Computed values

aqueous conversion of [B(C2H3O2)2(OH)(H2O)] (tetrahedral, singlet, ligand bound by 2 carboxyl O) to [B(C2H3O2)2(OH)] (trigonal planar, singlet, ligand bound by 2 carboxyl O), balanced by liquid water; ligand, in any protonation state: acetate / PBE0-D3(BJ)/SMD//B3LYP-D4 with no outer waters (remark: not checked against measurements) / standard free energy change ΔG° at 25 °C: 8.8 kJ/mol
aqueous conversion of [WOF(OH)3]⁻ (distorted trigonal bipyramidal, doublet) to [WOF(OH)3(H2O)]⁻ (octahedral, doublet), balanced by liquid water / ωB97M-V/SMD//B3LYP-D4 with no outer waters (remark: not checked against measurements) / standard free energy change ΔG° at 25 °C: 7.0 kJ/mol
aqueous conversion of [Te(C3H3O4)(OH)3] (seesaw, singlet, ligand bound by 1 carboxyl O, protonated at carboxyl O) to [Te(C3H3O4)(OH)3(H2O)] (square pyramidal, singlet, ligand bound by 1 carboxyl O, protonated at carboxyl O), balanced by liquid water; ligand, in any protonation state: malonate / LC-ωPBE-D3(BJ)/SMD//B3LYP-D4 with no outer waters (remark: not checked against measurements) / standard free energy change ΔG° at 25 °C: 20.8 kJ/mol
aqueous conversion of [Cu(C2H6O2)(H2O)2]⁺ (distorted T-shaped, singlet, ligand bound by 1 alcohol OH, protonated at alcohol O and coordinated alcohol O) to [Cu(C2H6O2)(H2O)3]⁺ (tetrahedral, singlet, ligand bound by 1 alcohol OH, protonated at alcohol O and coordinated alcohol O), balanced by liquid water; ligand, in any protonation state: ethylene glycol / PBE0-D3(BJ)/SMD//B3LYP-D4 with no outer waters (remark: not checked against measurements) / standard free energy change ΔG° at 25 °C: 10.3 kJ/mol
the aqueous conversion of [Ru(C4H3O6)(OH)(H2O)2] (octahedral, triplet, ligand bound by 1 alcohol O and 2 carboxyl O, protonated at alcohol O) to [Ru(C4H4O6)(OH)2(H2O)2] (octahedral, singlet, ligand bound by 1 alcohol O and 1 carboxyl O, protonated at alcohol O and carboxyl O), balanced by liquid water; ligand, in any protonation state: L-tartrate / r2SCAN-D4/SMD//B3LYP-D4 with no outer waters (remark: not checked against measurements) / standard free energy change ΔG° at 25 °C: 28.6 kJ/mol
aqueous conversion of [Co(C6H15NO3)(H2O)2]²⁺ (octahedral, quartet, ligand bound by 3 alcohol OH and 1 amine N, protonated at coordinated alcohol O ×3) to [Co(C6H15NO3)(H2O)5]²⁺ (octahedral, quartet, ligand bound by 1 alcohol O, protonated at alcohol O ×2 and amine N), balanced by liquid water; ligand, in any protonation state: triethanolamine / ωB97M-V/SMD//B3LYP-D4 with 12 explicit outer waters and a learned potential's vibrations (remark: not checked against measurements; unsure by about 10 kJ/mol) / standard free energy change ΔG° at 25 °C: 15.0 kJ/mol
aqueous conversion of [RuO2(C4H4O6)(H2O)] (trigonal bipyramidal, triplet, ligand bound by 1 alcohol O and 1 carboxyl O, protonated at alcohol O and carboxyl O) to [RuO(C4H5O6)(OH)3] (square pyramidal, singlet, ligand bound by 1 alcohol O, protonated at alcohol O and carboxyl O ×2), balanced by liquid water; ligand, in any protonation state: L-tartrate / LC-ωPBE-D3(BJ)/SMD//B3LYP-D4 with no outer waters (remark: not checked against measurements) / standard free energy change ΔG° at 25 °C: 27.0 kJ/mol
aqueous conversion of [Ti(C2O4)(H2O)4]⁺ (octahedral, doublet, ligand bound by 2 carboxyl O) to [Ti(C2O4)(H2O)5]⁺ (capped octahedral, doublet, ligand bound by 2 carboxyl O), balanced by liquid water; ligand, in any protonation state: oxalate / ωB97M-V/SMD//B3LYP-D4 with 12 explicit outer waters and a learned potential's vibrations (remark: not checked against measurements; unsure by about 10 kJ/mol) / standard free energy change ΔG° at 25 °C: 15.0 kJ/mol
aqueous conversion of [La(C2H3O2)(OH)(H2O)7]⁺ (tricapped trigonal prismatic, singlet, ligand bound by 1 carboxyl O) to [La(C2H3O2)(OH)(H2O)4]⁺ (capped octahedral, singlet, ligand bound by 2 carboxyl O), balanced by liquid water; ligand, in any protonation state: acetate / ωB97M-V/SMD//B3LYP-D4 with 12 explicit outer waters and a learned potential's vibrations (remark: not checked against measurements; unsure by about 10 kJ/mol) / standard free energy change ΔG° at 25 °C: 31.0 kJ/mol
aqueous conversion of [Co(C10H12N2O8)]⁻ (octahedral, singlet, ligand bound by 2 amine N and 4 carboxyl O) to [Co(C10H12N2O8)(H2O)]⁻ (octahedral, singlet, ligand bound by 2 amine N and 3 carboxyl O), balanced by liquid water; ligand, in any protonation state: ethylenediaminetetraacetate / LC-ωPBE-D3(BJ)/SMD//B3LYP-D4 with no outer waters (remark: not checked against measurements) / standard free energy change ΔG° at 25 °C: 36.9 kJ/mol
aqueous conversion of [Cu(C5H7O2)2(H2O)2] (octahedral, doublet, ligand bound by 4 carbonyl O) to [Cu(C5H7O2)2] (square planar, doublet, ligand bound by 4 carbonyl O), balanced by liquid water; ligand, in any protonation state: acetylacetonate / ωB97M-V/SMD//B3LYP-D4 with no outer waters (remark: not checked against measurements) / standard free energy change ΔG° at 25 °C: -6.0 kJ/mol
aqueous conversion of [Ga(C5H8NO2)(H2O)4]²⁺ (octahedral, singlet, ligand bound by 1 amine N and 1 carboxyl O) to [Ga(C5H9NO2)(OH)(H2O)4]²⁺ (octahedral, singlet, ligand bound by 1 carboxyl O, protonated at amine N), balanced by liquid water; ligand, in any protonation state: L-prolinate / LC-ωPBE-D3(BJ)/SMD//B3LYP-D4 with no outer waters (remark: not checked against measurements) / standard free energy change ΔG° at 25 °C: 8.7 kJ/mol